DFT results

When T1-phase NbNaO3 (space group No. 63) (-4.5% biaxial strain in the (001) plane, other dimensions held) is calculated with MS2, the electron band mass is 0.44 m_0.
When SrCa2F6 (space group P-3m1) is calculated with r2SCAN meta-GGA, the electron band mass is 0.55 m_0.